DFT results

Rb3FeS3 [P21/c]
functional: r2SCAN+rVV10
elastic constant C11: 36.9 GPa
elastic constant C12: 12.3 GPa
elastic constant C13: 19.9 GPa
elastic constant C22: 30.2 GPa
elastic constant C23: 13.1 GPa
elastic constant C33: 38.4 GPa

Sr4PdAg3 [Pmm2, #25]
functional: r2SCAN
elastic constant C11: 47.6 GPa
elastic constant C12: 26.2 GPa
elastic constant C13: 21.3 GPa
elastic constant C22: 54.0 GPa
elastic constant C23: 25.7 GPa
elastic constant C33: 49.4 GPa

Na2ReBr6 [R-3, #148]
functional: r2SCAN+rVV10
elastic constant C15: 2.5 GPa

C26H24CoN2O12 [P-1, #2]
functional: r2SCAN+rVV10
elastic constant C11: 23.5 GPa
elastic constant C12: 11.5 GPa
elastic constant C13: 15.3 GPa
elastic constant C22: 44.4 GPa
elastic constant C23: 26.7 GPa
elastic constant C33: 57.8 GPa